| crystal | case | theory | remark | eigenstrain along the c axis [%] | strain ⊥ c expected on cell optimisation [%] | dopant lattice expansion coefficient β = (Δa/a)/N [Å³] | calculated ΔEg from dopant-induced strain only [eV] |
|---|---|---|---|---|---|---|---|
| crystalline InGaZnO4 (R3m) at a substitutional Sb doping level of 3.1×10²¹/cm³ (Ga-site fraction 25%) | Ga and Zn each in their own layers, supercell of neutral dopants, lattice constants from undoped r2SCAN, m dopant site | r2SCAN | not checked against measurements | 0.281 | 1.051 | 2.59 | -0.079 |